formula, symmetry, system, expt., theory, remark, result
Mn2Fe3Co5, P4/mmm, external pressure of 3 GPa, -, MEAM (force field), -, average volume per atom 11 Å^3/atom
C4H5N3O5, P-1, -, -, HSE06+D3(BJ), -, calculated lowest direct bandgap 3.565 eV
CsTlIn2ICl3, Pm, -, -, GGA-PBEsol, doubtful, length of lattice vector a 7.701 Å
AuIn2, Fm-3m, "biaxial ε∥ = +3%, (110) plane", "unstrained AuIn2 (Fm-3m): band gap = 0 eV (a metal, no gap)", HISS+SOC, -, calculated VBM–CBM gap 0.0 eV
ordered Mg0.4Cd0.6S, I-4m2, using the Mg2Cd3Se5 cell parameters, -, CHGNet 0.3.0 (machine-learned potential), -, elastic stiffness constant C44 15.85 GPa; isotropic Poisson ratio (VRH) 0.316; longitudinal wave speed cL in a polycrystal 3.905 km/s; transverse wave speed cT in a polycrystalline solid 2.025 km/s; Debye temperature (elastic) 219.6 K
Pd2CuSn4, R-3m, -, -, HSE, -, ΔEf -0.4 eV atom⁻¹
gray elemental selenium, -, +4.5% [11-20]/[0001] shear strain, "unstrained Se (trigonal, P3121): hole mass = 1.4 m_e (density-of-states)", SCAN+rVV10, doubtful: it relaxed to a cell whose proportions differ from the given one's by over 8%, directionally averaged hole effective mass (harmonic mean) 0.321 mₑ; median energy of optical transitions 3.400 eV; total energy per atom referenced to zero strain 3.872 meV atom⁻¹; τ_shear 1.004 GPa
UFeSn, P-62m, -, -, PBEsol+SOC, doubtful, N(E) within ~0.2 eV of EF 2.486 states/eV per atom; maximum atom-resolved spin moment 0.005 μB